Calculated properties

Formula, Symmetry, Method, Result
monoclinic Mn₄O₇F, #7, HSE06, sizes of the largest moments within atomic spheres (Mn) 3.24 μB
tetragonal K₂CuMnCl₆, #139, HSE06, sizes of the largest moments within atomic spheres (Mn) 4.34 μB; sizes of the largest moments within atomic spheres (Cu) 0.59 μB
CuNiCr2O8, C2/m, HSE06, sizes of the largest moments within atomic spheres (Ni) 1.68 μB; sizes of the largest moments within atomic spheres (Cu) 0.76 μB
orthorhombic Ba₈Mn₈O₂₃, #38, HSE06, sizes of the largest moments within atomic spheres (Mn) 3.17 μB
trigonal MgMnF₆, #163, HSE06, sizes of the largest moments within atomic spheres (Mn) 2.52 μB
monoclinic Ba₂Cu₃F₁₀, #12, HSE06, sizes of the largest moments within atomic spheres (Cu) 0.84 μB
triclinic K₂Np₃O₈(SeO₃)₂, #2, HSE06, sizes of the largest moments within atomic spheres (Np) 0.83 μB
monoclinic KMnO₂, #11, HSE06, sizes of the largest moments within atomic spheres (Mn) 3.29 μB